- OH-terminated α-cristobalite SiO$_2$(101) with 4.9 OH nm⁻² as single silanols, reaction O-WF5* + AcOH → O-WF4(OAc)* + HF (co-reactant's ligand exchange; following O-H* + WF6 → O-WF5* + HF; the grafted W is bonded to one O of the surface), A$_{cell}$ = 1.63 nm²: HSE06-D3(BJ)//r2SCAN+rVV10 computed thin-slab band gap including surface states before the reaction 4.51 eV, position of the slab's highest filled level on the vacuum scale prior to the reaction step -9.41 eV, slab ε$_{LUMO}$ referenced to the vacuum level (before reaction) -4.90 eV, computed band gap E$_g$ of the thin slab with surface states at the transition-state geometry 4.31 eV, computed E$_{gap}$ (thin slab, incl. surface states, after reaction, any gas product removed) 4.29 eV, position of the slab's highest filled level on the vacuum scale following the reaction and release of any volatile product -8.87 eV
- diamond(100)-(2×1) with each dimer atom capped by one H, etch step (*C)2(*CH)CH + H2O(g) → (*C)2CH(OH) + *CH2 (H2O breaking the C-C dimer bond), A$_{cell}$ = 1.01 nm²: HSE06-D3(BJ)//r2SCAN+rVV10 (remark: its k-points omit Γ, so the gap may be too wide; the saddle may be that of another motion) computed energy gap E$_g$ of the thin slab with its surface states at the transition state 2.35 eV
- clean InAs(110) surface, etch step *InCl + HCl(g) → *InCl-Cl + H (on 1 As), where Cl is shared with In (HCl splitting its H-Cl bond; once the site has reacted with 1 HCl), A$_{cell}$ = 1.57 nm²: HSE06-D3(BJ)//r2SCAN+rVV10 (remark: its k-points omit Γ, so the gap may be too wide) computed band gap of the thin slab before the reaction step, including surface states 2.03 eV, vacuum-referenced highest occupied eigenvalue of the slab prior to the step -5.83 eV, position of the slab's lowest empty level prior to reaction, with the vacuum level set to zero -3.79 eV, computed HOMO–LUMO gap of the thin slab with the reaction products adsorbed, including surface states 1.94 eV
- 4H-SiC(0001), with one OH on each top Si atom, reaction O-H* + InMe3 → O-InMe2* + CH4 (first ligand exchange), 0.98 nm² cell: r2SCAN+rVV10 (remark: on the hexagonally stacked one of this polytype's two terraces) computed thin-slab band gap including surface states before the reaction 2.78 eV, computed band gap E$_g$ of the thin slab with surface states at the transition-state geometry 2.77 eV, computed E$_{gap}$ (thin slab, incl. surface states, after reaction, any gas product removed) 2.77 eV
- (2×1)-reconstructed Si(100) surface with each dimer atom capped by a single F, etch step (*Si)SiF3 + Br2(g) → *SiBr + SiBrF3(g) (Br2 breaking the last Si-Si back bond; once the site has reacted with 2 F2), A$_{cell}$ = 1.18 nm²: HSE06-D3(BJ)//r2SCAN+rVV10 (remark: its k-points omit Γ, so the gap may be too wide; may include the relief of strain in an etched pit) computed gap between the highest occupied and lowest unoccupied levels of the thin slab, surface states included, after the step and loss of any gaseous product 2.03 eV, highest occupied orbital energy ε$_{HOMO}$ of the slab relative to E$_{vac}$ (post-step, any volatile product removed) -7.16 eV, E$_{LUMO}$ of the reacted slab (E$_{vac}$ = 0, any gas product removed) -5.13 eV
- bare GaSb(110), etch step *SbH2 + *SbH → *Sb + SbH3(g) (SbH3 forming from SbH2 and a neighbouring SbH; once the site has reacted with 3 HCl), 1.58 nm² cell: HSE06-D3(BJ)//r2SCAN+rVV10 (remark: its k-points omit Γ, so the gap may be too wide; the path doesn't form the gaseous product) computed energy gap E$_g$ of the thin slab with its surface states at the transition state 0.75 eV
- hydroxylated m-HfO$_2$($\bar{1}$11) slab carrying 2.3 terminal OH and 2.3 bridging OH groups per square nanometre, reaction O-H* + NbCl5 → O-NbCl4* + HCl (first ligand exchange), A$_{cell}$ = 1.31 nm²: HSE06-D3(BJ)//r2SCAN+rVV10 (remark: a surface atom is also pulled from its site; other bonds change too) computed E$_{gap}$ (thin slab, incl. surface states, after reaction, any gas product removed) 4.05 eV, position of the slab's highest filled level on the vacuum scale following the reaction and release of any volatile product -8.07 eV, E$_{LUMO}$ − E$_{vac}$ of the slab after reaction, with any gaseous byproduct removed -4.02 eV
- bare monoclinic ZrO$_2$(001) slab, etch step *Zr + *OH + HCl(g) → *Zr-Cl + H2O(g) (HCl turning OH into H2O; once the site has reacted with 1 HCl), A$_{cell}$ = 1.07 nm²: HSE06-D3(BJ)//r2SCAN+rVV10 (remark: the reference surface relaxed to a lower form; the surface is metastable, as it has a lower form) computed band gap of the thin slab before the reaction step, including surface states 5.07 eV, vacuum-referenced highest occupied eigenvalue of the slab prior to the step -8.16 eV, position of the slab's lowest empty level prior to reaction, with the vacuum level set to zero -3.10 eV, computed gap between the highest occupied and lowest unoccupied levels of the thin slab, surface states included, after the step and loss of any gaseous product 5.07 eV, highest occupied orbital energy ε$_{HOMO}$ of the slab relative to E$_{vac}$ (post-step, any volatile product removed) -8.72 eV, E$_{LUMO}$ of the reacted slab (E$_{vac}$ = 0, any gas product removed) -3.65 eV